DFT results

| compound | space group | case | theory | remark | result | experiment |
|---|---|---|---|---|---|---|
| AlCu₂Y₃ | P4/mmm, tetragonal | - | hybrid DFT (HSE06) | - | density of states within about 0.4 eV of the Fermi energy 0.520 states/eV per atom | - |
| ordered GaP₀.₇₅As₀.₂₅ | Pm, monoclinic | aluminum at the gallium position (site 1 of 4), substituted fraction x = 1/16 | HSE12 | - | computed widest DOS gap near the Fermi level EF 1.400 eV; computed HOMO-LUMO gap 1.400 eV | GaP0.75As0.25 (alloy, F-43m): band gap 2.12 eV (300 K, indirect, single-crystal epitaxial film, optical measurement) |
| Nb3WMo2 | Cmmm | (100) surface, 9.0 Å film | hybrid DFT (HSE06) | doubtful: the cells may differ in a second way, such as a distortion that only some of them made, so their differences needn't come from the stated change | E_vac − EF 4.55 eV | - |
| Ga3NAsSb | Cm | (010) surface, 3.8 Å film | r2SCAN+SOC | - | computed lowest direct bandgap 2.084 eV | - |
| VBaAs₂O₈ | C2/m, monoclinic | - | DFT-PBEsol | - | magnetic moment per atom 0.08 μ_B/atom | - |
| Al₈InSr₅ | R3̄m, rhombohedral | neutral aluminum vacancy defect (3-fold site), 28-atom host supercell | DFT-PBEsol | - | density of states within about 0.4 eV of the Fermi energy 0.504 states/eV per atom | - |
| TiTa5C3 | R3 | neutral O interstitial, 36-atom cell, from the pure elements | hybrid DFT (HSE06) | doubtful: it includes the strain energy of another functional's geometry | ΔEf -2.68 eV | - |
| Al₂Ni₂Co | R3̄m, rhombohedral | - | hybrid DFT (HSE06) | doubtful: it includes the strain energy of another functional's geometry | ΔHf -0.22 eV atom⁻¹ | - |